First-principles data

Experimentally, the (111) surface of Pt (Fm-3m) has a work function of 5.7 eV (single crystal, (111) face, photoemission). When the (111) face of Pt (9.0 Å film) is calculated with r2SCAN meta-GGA, the work function is 5.77 eV.
When the (110) surface of SrMg3La2 [P4/mmm] (11.3 Å film) is calculated with DFT (PBEsol), the work function is 3.05 eV.
We ran HSE06 hybrid DFT on the (010) face of La$_{6}$GeSe$_{5}$ [C2/m, no. 12] (6.4 Å film) (remark: doubtful) and found that its work function is 2.33 eV.
We ran r2SCAN meta-GGA on the (100) face of ZrZn$_{2}$Sb [I$\bar{4}$m2, no. 119] (6.0 Å film) and found that its work function is 4.09 eV.
When the (010) face of TaSn$_{2}$ [Fddd, no. 70] (7.3 Å film) is calculated with DFT-LDA, the work function is 4.17 eV.
When a (010)-cut slab of V$_{3}$W$_{3}$Cr$_{2}$ (about 8 Å thick ({110} on the underlying tetragonal axes), with Ta for the outermost V) is calculated with EV93, the work function is 4.31 eV.
We ran DFT (PBEsol) on the (100) surface of Zr3W3N4 [C2] (11.8 Å film) and found that its work function is 3.43 eV.
When the (010) surface of NbRhNi [Amm2] (3.6 Å film) is calculated with r²SCAN+rVV10, the work function is 4.25 eV.
We ran r2SCAN meta-GGA on the (11-20) surface of CoPtNi2Si5 [P3m1] (3.7 Å film) and found that its work function is 4.49 eV.
When the (110) face of TiIrPdCu [F$\bar{4}$3m, no. 216] (8.5 Å film) is calculated with r2SCAN meta-GGA (remark: doubtful: the cells may differ in a second way, such as a distortion that only some of them made, so their differences needn't come from the stated change), the work function is 4.56 eV.
We ran HSE06 hybrid DFT on the (10$\bar{1}$0) face of Ba$_{2}$Cu$_{6}$P$_{3}$ [P$\bar{6}$2m, no. 189] (20.0 Å film) (remark: doubtful: the cells may differ in a second way, such as a distortion that only some of them made, so their differences needn't come from the stated change) and found that its work function is 2.64 eV.
When the (010) face of CuInGa$_{3}$ [P2$_{1}$/m, no. 11] (3.9 Å film) is calculated with DFT-LDA, the work function is 4.45 eV.